When CdCu (space group Pm-3m, #221) (+0.5% biaxial strain in the (001) plane) is calculated with PET-OMat-S (machine-learned potential), the strain energy E_s is 0.094 meV atom⁻¹ and the mean in-plane stress σ_∥ (positive = tensile) is 0.185 GPa.